| crystal | space group | case | functional | N(E) within ~0.4 eV of EF [states/eV per atom] |
|---|---|---|---|---|
| YC2 | C2/m, No. 12 | neutral carbon-site vacancy (VC) (next to 2 C), 24-atom cell | LDA | 0.185 |